First-principles data

monoclinic HfO2 (P21/c), Ag on Hf's site, net spin 1 μB at charge 0 and 0 μB at charge -1 by HISS (remark: one charge is never the lowest (negative U); such values missed their lab check) => emission width at 0 K (electron capture at charge 0) 0.57 eV